Calculated properties

formula & space group & functional & result \\
\hline
AgCu3Mn4O12 & Im-3 & r2SCAN+U & mean Bader charge (Ag) 0.90 e; mean Bader charge (Cu) 1.25 e; mean Bader charge (Mn) 2.04 e; mean Bader charge (O) -1.06 e \\
C6H12CaO14P2 & P-1, triclinic & r2SCAN+rVV10 & mean Bader charge (Ca) 1.68 e; mean Bader charge (H) 0.47 e; mean Bader charge (C) 0.73 e; mean Bader charge (P) 3.87 e; mean Bader charge (O) -1.39 e \\
CoSnS2O8 & P-1, triclinic & r2SCAN+U & mean Bader charge (Co) 1.53 e; mean Bader charge (Sn) 1.64 e; mean Bader charge (S) 4.08 e; mean Bader charge (O) -1.42 e \\
CeLiKBr6 & P-31c, trigonal & r2SCAN+rVV10 & mean Bader charge (K) 0.86 e; mean Bader charge (Li) 0.91 e; mean Bader charge (Ce) 2.06 e; mean Bader charge (Br) -0.64 e \\
C10H12CdN10O4S2 & P2_1/c, monoclinic & r2SCAN+rVV10 & mean Bader charge (Cd) 1.29 e; mean Bader charge (C) 0.73 e; mean Bader charge (O) -1.25 e; mean Bader charge (N) -0.65 e; mean Bader charge (H) 0.21 e; mean Bader charge (S) 0.17 e \\
Fr2Zn3I8 & Cm & r2SCAN+rVV10 & mean Bader charge (Fr) 0.85 e; mean Bader charge (Zn) 0.79 e; mean Bader charge (I) -0.51 e \\
Zn5Ag4Pt & P4/mmm, tetragonal & DFT (r2SCAN) & mean Bader charge (Pt) -0.75 e; mean Bader charge (Ag) -0.26 e; mean Bader charge (Zn) 0.36 e \\
Mn2ErBaO5 & P4/nmm, tetragonal & r2SCAN+U & mean Bader charge (Ba) 1.55 e; mean Bader charge (Er) 2.21 e; mean Bader charge (Mn) 1.59 e; mean Bader charge (O) -1.39 e \\